Simulation summary

With r2SCAN, we obtain for YCoPdSi2 (No. 119) a Bader partial charge averaged over Y sites of 1.74 e, a Bader partial charge averaged over Co sites of -0.27 e, a Bader partial charge averaged over Pd sites of -1.14 e and a Bader partial charge averaged over Si sites of -0.17 e.